| Compound | Symmetry | Theory | Result |
|---|---|---|---|
| Ag7Au5 | C2/m | r²SCAN | states at Fermi level with spin-orbit coupling 0.27 per eV per atom |
| Cu5Zn3 | Cmmm | r²SCAN | plasma frequency 9.03 eV; rms Fermi velocity 11.8 ×10⁵ m/s; resistivity times mean free path 7.32 ×10⁻¹⁶ Ω m²; lowest plasma frequency 8.92 eV; highest plasma frequency 9.25 eV; resistivity times mean free path along best axis 7.00 ×10⁻¹⁶ Ω m² |
| V4Rh4Ir5 | I4/m | r²SCAN | colour CIELAB (L*) 86; colour CIELAB (a*) -1; colour CIELAB (b*) 0.00; colour CIELAB (C*) 1 |
| TiNbAs | Pnma | r²SCAN | resistivity times mean free path along worst axis 23.4 ×10⁻¹⁶ Ω m² |
| potassium trichlorocuprate(I) | Pnma | r2SCAN+rVV10 | bulk modulus 26 GPa |
| Mg4SiS6 | Cc | r²SCAN | bulk over shear modulus 1.94; longitudinal sound speed 5.58 km/s; transverse sound speed 3.08 km/s; mean sound speed 3.43 km/s; Debye temperature 367 K; minimum lattice thermal conductivity 0.84 W/(m K) |
| AlAm2TaO6 | I4/m | r²SCAN | electron mass (in the ab plane) 1.2 m_e; electron mass (along c) 0.72 m_e |
| LaRhPdAu | Pmmm | r²SCAN | electrons per atom (filled shells, Pd 4d) 9.3; band centre from the Fermi level (filled shells, Pd 4d) -2.57 eV; electrons per atom (filled shells, Au 5d) 9.6; band centre from the Fermi level (filled shells, Au 5d) -4.44 eV |
| Cs3LaY2S6 | C2/m | r2SCAN+rVV10 | elastic constant (C44) 25.7 GPa; elastic constant (C55) 25.7 GPa; elastic constant (C66) 29.0 GPa; elastic constant (C15) -9.9 GPa; elastic constant (C25) 9.9 GPa; elastic constant (C35) 0.0 GPa |
| La3RuAl3Si2 | P-62m | r²SCAN | colour CIELAB (L*) 77; colour CIELAB (a*) -2; colour CIELAB (b*) -1; colour CIELAB (C*) 2 |
| YMg2Si2 | I4/mmm | r²SCAN | wavelength (dip in reflectance) 410 nm; reflectance (dip in reflectance) 42 % |
| CaMg2Ga | P4/nmm | r²SCAN | unscreened plasma energy of free electrons 4.73 eV; least unscreened plasma energy over polarisations 1.68 eV; lowest plasmon 11.66 eV; plasmonic quality −ε1/ε2 at 633 nm 0.72; sunlight absorbed by an opaque piece 28 %; daylight through a 10 nm film 23 % |
| NiCo2Mn3(PO4)6 | P1 | r2SCAN+U shifted to the HSE06 gap | refractive index at long wavelengths 2.04; electronic permittivity 4.14; refractive index at 589 nm 2.25; birefringence at long wavelengths 0.044; birefringence at 589 nm 0.112; onset of direct absorption at 1 per μm 2.20 eV |
| La4Pd3Ge | Pmm2 | r²SCAN | plasma frequency 3.02 eV; rms Fermi velocity 3.68 ×10⁵ m/s; resistivity times mean free path 21.1 ×10⁻¹⁶ Ω m²; lowest plasma frequency 1.55 eV; highest plasma frequency 3.97 eV; resistivity times mean free path along best axis 13.3 ×10⁻¹⁶ Ω m² |
| Ba2CaPt7Al2 | R-3m | r²SCAN | bulk modulus 116 GPa |
| LaBi3Ti3O12 | Pc | r²SCAN | elastic constant (C44) 61.0 GPa; elastic constant (C55) 57.4 GPa; elastic constant (C66) 66.0 GPa; elastic constant (C15) -7.5 GPa; elastic constant (C25) 6.6 GPa; elastic constant (C35) -4.6 GPa |